First-principles data

delafossite AgAlO2 (R-3m), Mo substituting for Al, 1 in 7 / DFT (r2SCAN) (remark: doubtful: two programs disagree under PBEsol) / largest spin moment on one atom 2.424 μB